DFT results

| Formula | Symmetry | Theory | Result |
|---|---|---|---|
| CuGa6 | Cmcm, #63 | DFT-r2SCAN | average Bader volume of Cu 14.6 Å³; average Bader volume of Ga 17.5 Å³ |
| Pd2Ag13 | P-1, #2 | DFT-r2SCAN | average Bader volume of Pd 17.4 Å³; average Bader volume of Ag 16.8 Å³ |
| SrCu3Al2 | Cmcm, #63 | DFT-r2SCAN | average Bader volume of Sr 19.7 Å³; average Bader volume of Cu 22.1 Å³; average Bader volume of Al 10.7 Å³ |
| C15 GdFe2 | Fd-3m, #227 | DFT-r2SCAN | average Bader volume of Gd 17.4 Å³; average Bader volume of Fe 16.5 Å³ |
| NiPTe | Pbcn, #60 | r2SCAN+rVV10 | average Bader volume of Ni 13.4 Å³; average Bader volume of P 17.0 Å³; average Bader volume of Te 26.1 Å³ |
| K4PaU3O12 | Im-3m | r2SCAN+U | average Bader volume of K 18.5 Å³; average Bader volume of Pa 15.6 Å³; average Bader volume of U 15.4 Å³; average Bader volume of O 15.6 Å³ |
| LiSnF3 | R3m | DFT-r2SCAN | average Bader volume of Li 3.0 Å³; average Bader volume of Sn 21.4 Å³; average Bader volume of F 14.2 Å³ |
| FeSn3(PO4)6 | R3, #146 | r2SCAN+U | average Bader volume of Fe 7.4 Å³; average Bader volume of Sn 9.3 Å³; average Bader volume of P 2.8 Å³; average Bader volume of O 16.6 Å³ |
| C13H12ClNO3S | P-1, #2 | r2SCAN+rVV10 | average Bader volume of C 10.6 Å³; average Bader volume of H 6.5 Å³; average Bader volume of O 16.6 Å³; average Bader volume of N 13.9 Å³; average Bader volume of S 5.6 Å³; average Bader volume of Cl 30.6 Å³ |
| ruthenium (Ru) | R-3m, #166 | DFT-r2SCAN | average Bader volume of Ru 13.5 Å³ |
| Sr2Mn3Bi2O2 | I4/mmm | DFT-r2SCAN | average Bader volume of Sr 18.0 Å³; average Bader volume of Mn 14.8 Å³; average Bader volume of Bi 38.6 Å³; average Bader volume of O 14.8 Å³ |
| La2ScRh3As4 | P-4m2 | DFT-r2SCAN | average Bader volume of La 21.6 Å³; average Bader volume of Sc 11.5 Å³; average Bader volume of Rh 20.0 Å³; average Bader volume of As 20.7 Å³ |
| K3DyBi2Se6 | C2/m, #12 | r2SCAN+rVV10 | average Bader volume of K 21.4 Å³; average Bader volume of Dy 16.8 Å³; average Bader volume of Bi 23.7 Å³; average Bader volume of Se 37.5 Å³ |
| 1T-hafnium ditelluride | P-3m1, #164 | r2SCAN+rVV10 | average Bader volume of Hf 14.8 Å³; average Bader volume of Te 38.9 Å³ |
| OsClF3 | P-1 | r2SCAN+rVV10 | average Bader volume of Os 12.3 Å³; average Bader volume of Cl 27.4 Å³; average Bader volume of F 14.2 Å³ |
| Hg3Sb2At2 | P-1, #2 | r2SCAN+rVV10 | average Bader volume of Hg 30.0 Å³; average Bader volume of Sb 31.9 Å³; average Bader volume of At 43.5 Å³ |